| crystal | space group | system | method | remark | substitution energy [eV] |
|---|---|---|---|---|---|
| Sr₃Al₃Ge₂SbO₁₄ | P321 | Sc_Sr center, 1 in 6 | HSE06 | doubtful: it includes the strain energy of another functional's geometry | 1.78 |